At the B2GP-PLYP-D3(BJ)//ωB97X-D3(BJ) level, dissociative electron attachment to gas-phase InCl2(NH2) producing InCl2⁻ and NH2 (remark: not checked against measurements) shows an E_th (thermochemical, 0 K) of -0.47 eV.
According to HISS + transition-state theory with a kT/h prefactor, an O vacancy near the interface of amorphous Al2O3 on cubic bixbyite In2O3(001) (2.4 Å into the bixbyite In2O3 from interface 1, total charge 0, reaction: the O vacancy + H2 → 2 H on its cations) (remark: one path at one site in one model; the products have a lower arrangement; not checked against measurements) has a zero-point-corrected log10 of the reverse reaction rate in s⁻¹ at 125 °C of -5.6 and a zero-point-corrected log10 of the reverse reaction rate in s⁻¹ at 400 °C of 2.2.
According to HSE06, wurtzite Al0.75Sc0.25N containing 12.5 at.% boron relative to total cations (σ = 0, single SQS configuration, Al30Sc12B6N48) (remark: not checked against measurements) has a lattice parameter a of 3.200 angstrom and a c-axis lattice parameter of 4.853 angstrom.
According to r²SCAN+rVV10, the reaction O-H* + Ru(EtCp)2 → O-Ru(EtCp)* + EtCpH (Ru(EtCp)2 = bis(ethylcyclopentadienyl)ruthenium) on amorphous MoO3 with an OH density of 4.1 nm⁻², as a model of native Mo oxide (1.46 nm² periodic slab model) (remark: one patch of a glass that a learned potential made) has a r(Ru–O) for the bond formed, product structure of 1.94 angstrom.
At the ωB97M-V//r²SCAN+rVV10 level, the reaction Hf(OCH3)4* + 4 H* (on O) → Hf vacancy holding 4 H + Hf(OCH3)4(g) at a top Hf atom (originally bonded to 6 O) on bare m-HfO2(-111) surface (in-plane supercell area: 1.31 nm2) (remark: not checked against measurements; a state may be metastable) shows a ΔE_des of the etch product of 5.13 eV.
According to r²SCAN+rVV10, the reaction Mg(CH3COO)* + CH3COOH(g) → Mg(CH3COO)2* + H* (on O) at a top Mg atom (originally bonded to 5 O) on clean MgO(100) slab (in-plane supercell area: 1.41 nm2) (remark: not checked against measurements; a state may be metastable) has a ΔE_uptake of the ligand of -0.97 eV.
According to HSE06 + one-dimensional multiphonon theory, rhenium replacing hafnium in monoclinic hafnium(IV) oxide (spin state with total moment 3 μB for defect charge 0 and 2 μB for defect charge -1) (remark: such values missed their lab check badly, and real capture can be far faster) has a σ_n (direct multiphonon, 300 K, q = 0) of 3.3e-15 cm², a σ_n (direct multiphonon, 150 K, q = 0) of 4.4e-15 cm², a σ_n (direct multiphonon, 450 K, q = 0) of 2.8e-15 cm², a direct multiphonon rate coefficient for electron capture at T = 300 K into the defect with initial charge q = 0 of 3.1e-08 cm³/s and a thermal activation energy of σ_n near 300 K, electron capture at q = 0 of -0.01 eV.
According to transition-state theory on ωB97M-V//r²SCAN+rVV10, 1-hexene adsorbed on amorphous SiO2 with 4.1 OH per 100 Å² of surface (at a gas pressure of 10 Pa, in a 1.45 nm² simulation cell) (remark: not checked against measurements; one patch of a glass that a learned potential made; the slab has a lower form) has a log10 of the equilibrium fractional coverage by the intact molecule at 250 °C, ignoring reactions of -5.8.
According to LAK, YAgSi (yttrium silver silicide) (space group P-62m, #189) (geometry optimized at the r²SCAN level) has a (ρ₀λ)_a, constant mean free path of 168 ×10⁻¹⁶ Ω m², a c-axis ρ₀λ figure of merit in the constant-mean-free-path approximation of 60.8 ×10⁻¹⁶ Ω m² and a resistivity-mean free path product ρλ in the constant-λ approximation (from the orientationally averaged conductivity) of 106 ×10⁻¹⁶ Ω m².
At the HSE06 on r²SCAN geometries level, an O atom (bonded to 3 In and 1 Zn; 3.08 Å from the defect) at interstitial H (charge -1; as H on metal; nearest metals In at 1.8 Å, In at 2.0 Å, Ga at 3.0 Å, Ga at 3.0 Å and In at 3.1 Å) in InGaZnO4 (amorphous) (remark: such values missed their lab check; a learned potential made the glass; usually not the lowest form at this charge; includes a lasting rearrangement of the glass) shows a ¹⁷O C_Q of -1.86 MHz.
At the r²SCAN+rVV10 level, a wurtzite Al0.67Sc0.33N(0001) film sandwiched between Ir-terminated IrAl(001) electrodes under short-circuit conditions (8 cation planes thick, ordered alloy with zigzag chains of the rarer cation, CsCl-type IrAl strained to fit the film, abrupt single-domain model, planes counted from the interface that the polarization points away from) (remark: not checked against measurements; the electrode is strained by up to 5.7%) shows a DOS(E_F) of cation plane 7 of 0.015 per eV per cation and a DOS(E_F) of cation plane 8 of 0.048 per eV per cation.
At the r²SCAN + Landauer transport level, the Σ3 (112)[1-10] symmetric tilt grain boundary (coherent twin) in bcc Mo (remark: this method missed its lab check; may not be converged) shows an area-specific resistance of 0.653 fΩ m², a R̄ of 43.9 % and a Landauer conductance per unit cross-sectional area of 0.6712 ×10¹⁵ S/m².